Calculated properties

r²SCAN+rVV10 run on (100) HfF₄ surface, ligand transfer F* + CCl4 → Cl* + CFCl3, which hands Cl to a top Hf atom (originally bonded to 6 F), simulation cell with a 1.52 nm² cross-section parallel to the surface (remark: not checked against measurements) finished: relative energy of the most stable bound configuration found, referenced to the separated reactants = -0.61 eV, reaction energy from the most strongly bound state found to the separated products = 0.59 eV
ωB97M-V//ωB97X-D3(BJ) run on gas-phase ligand exchange Ta((CH3)3CN)(N(CH3)2)3 + BH3 → TaH((CH3)3CN)(N(CH3)2)2 + BH2N(CH3)2 finished: κ_Eck at 100 °C for the highest-lying TS = 1, κ_Eck at 200 °C for the highest-lying TS = 1, κ_Eck at 300 °C for the highest-lying TS = 1, κ_Eck at 400 °C for the highest-lying TS = 1
r²SCAN ΔSCF on r²SCAN+rVV10 geometries run on bare Si(111), with adatoms and rest atoms (2×2), B atom (in BCl2; bonded to 2 Cl, and to Si of the surface) of reacted BCl3 (split into BCl2 (on Si) and Cl (on Si)), θ = 0.65 nm⁻² (remark: its lab check passed, but had no case like this; the real surface's full reconstruction is left out; other products may be lower; less sure, as electrons probably drifted into a level that the hole pulls down) finished: B 1s core-level binding energy (CLBE, from the surface's pre-adsorption vacuum level, aligned to one measured peak) = 195.73 eV
RPBE//rev-vdW-DF2 run on reaction Al(N(CH3)2)3I* → Al(N(CH3)2)2I* + N(CH3)2* on Al/Cu-terminated θ-CuAl2(101) (remark: this method puts whole depositions too far uphill) finished: surface reaction energy ΔE, each adsorbate in its own cell = -0.81 eV